Computed values

compound & case & theory & remark & saddle-point energy referenced to the lone neutral dangling bond, a free H₂ molecule and a hole at the Si₀.₂₅Ge₀.₇₅ VBM [eV] & energy of the final state with respect to the bare neutral dangling bond, a free H₂ molecule and a hole at the Si₀.₂₅Ge₀.₇₅ valence band maximum [eV] \\
\hline
Ge_2Si≡Ge• defect near the interface of SiO₂ on unstrained Si₀.₂₅Ge₀.₇₅(001) & 0.5 Å into the Si0.25Ge0.75 from interface 2, total charge +1, reaction: Ge-H + H in a bond of the channel → bare Ge + H2 & DFT (r2SCAN) & one path at one site in one model; the same calculation in HSE06 missed its lab check & 1.32 & 0.50 \\